formula; space group; method; net moment [μB/atom]
Rb₂KNiO₃; P2₁/c, monoclinic; PBE+U; 0.00
Fe₂Pt₂Ni₃; I4/mmm, tetragonal; WC; 1.14